DFT results

Within DFT-LDA, an SnS-type monolayer of Si₂SeTe (Si and Se above, Si and Te below) (relaxed from a polar start) (remark: not checked against measurements; rough, as the gap is nearly or fully closed; another form is lower than the polar one) is found to have a thickness d (outermost atomic plane to outermost atomic plane) of 2.72 Å, a ferroelectric displacement of the metal atoms in the armchair direction of 0.277 Å and an electrostatic potential step ΔV (upper minus lower vacuum) of -0.164 V.